a (010)-oriented Ti5MoC6 surface (space group C2/m) (slab thickness = 13.7 Å) was studied in MS-B86bl, where its E_vac − E_F equals 3.2 eV.
Within DFT-PBEsol, a thin film exposing the (10-10) face of SmCd2 (thickness ~9 Å, Li replacing the outermost Cd atoms) is found to have an E_vac − E_F of 3.3 eV.